DFT results

When the (010) facet of Ag3Pt (space group C2/m, #12) (thickness t = 5.7 Å) is calculated with HSE06, the DOS within ~0.2 eV of EF is 0.190 states/eV per atom.

When N substituting for S in Zr2AgS4 (space group Fd-3m) (1 in 32) is calculated with HISS, the DOS within ~0.4 eV of EF is 0.297 states/eV per atom.